{"formula": "methylated amorphous SiO2 as a model for SiOCH, with 2.8 Si–CH3 nm⁻² and 1.4 OH nm⁻²", "case": "(tert-butylimido)tris(dimethylamido)tantalum adsorbed on a full inhibitor layer of (dimethylamino)trimethylsilane (bound by SiMe3(NMe2) + H* → SiC3H9* + C2H7N; 0.7 per nm²), simulation cell cross-section 1.45 nm²", "xc": "rev-vdW-DF2//r²SCAN+rVV10", "remark": "not checked against measurements; one patch of a glass that a learned potential made; the slab may have a lower form", "molecular adsorption energy (negative if bound) [eV]": -0.86}
{"formula": "non-crystalline Ta2O5 with 4.7 surface OH groups per square nanometer", "case": "(benzene)(1,3-cyclohexadiene)ruthenium adsorbed, simulation cell cross-section 1.27 nm²", "xc": "r²SCAN+rVV10", "remark": "not checked against measurements; one patch of a glass that a learned potential made; the slab has a lower form", "molecular adsorption energy (negative if bound) [eV]": -1.24}
{"formula": "non-crystalline Al2O3 with 7.2 surface OH groups per square nanometer", "case": "WCl5 adsorbed on a full inhibitor layer of bis(dimethylamino)dimethylsilane (bound by SiMe2(NMe2)2 + H* → SiC4H12N* + C2H7N; 1.8 per nm²), simulation cell cross-section 1.11 nm²", "xc": "HSE06-D3(BJ)//r²SCAN+rVV10", "remark": "not checked against measurements; it binds more strongly between the inhibitors; one patch of a glass that a learned potential made; the slab has a lower form", "molecular adsorption energy (negative if bound) [eV]": -1.09}
{"formula": "bare (0001) face of ruthenium", "case": "(tert-butylimido)tris(dimethylamido)tantalum adsorbed, simulation cell cross-section 1.01 nm²", "xc": "rev-vdW-DF2//r²SCAN+rVV10", "remark": "this method missed its lab check on desorption; crowded by its periodic images", "molecular adsorption energy (negative if bound) [eV]": -3.28}
{"formula": "wurtzite-type CoO(0001) surface with a bridging OH coverage of 5.7 nm⁻² (model of the native oxide of Co)", "case": "MoCl5 adsorbed on a full inhibitor layer of acetylacetone (enol) (bound by Hacac + OH* → C5H7O2* + H2O; 2.8 per nm²), simulation cell cross-section 1.40 nm²", "xc": "r²SCAN+rVV10", "remark": "not checked against measurements; a surface atom is drawn up, over an unknown barrier; includes a rearrangement of the surface", "molecular adsorption energy (negative if bound) [eV]": -3.40}
{"formula": "Cu2O(100) with a bridging OH density of 5.6 nm⁻², as a model of the native oxide on Cu", "case": "acetic acid adsorbed, simulation cell cross-section 1.43 nm²", "xc": "r²SCAN+rVV10", "remark": "not checked against measurements", "molecular adsorption energy (negative if bound) [eV]": -0.94}
{"formula": "bare (110) face of molybdenum", "case": "MoO2Cl2 adsorbed on a full inhibitor layer of (dimethylamino)trimethylsilane (bound by SiMe3(NMe2) → SiC5H14N* + ½ H2; 2.0 per nm²), simulation cell cross-section 1.54 nm²", "xc": "optB88-vdW//r²SCAN+rVV10", "remark": "not checked against measurements", "molecular adsorption energy (negative if bound) [eV]": -1.73}
{"formula": "bare (110) face of tungsten", "case": "HfCl4 adsorbed on a full inhibitor layer of tris(dimethylamino)(methyl)silane (bound by SiMe(NMe2)3 → SiC5H15N2* + C2H6N*; 1.3 per nm²), simulation cell cross-section 1.48 nm²", "xc": "optB88-vdW//r²SCAN+rVV10", "remark": "not checked against measurements", "molecular adsorption energy (negative if bound) [eV]": -0.58}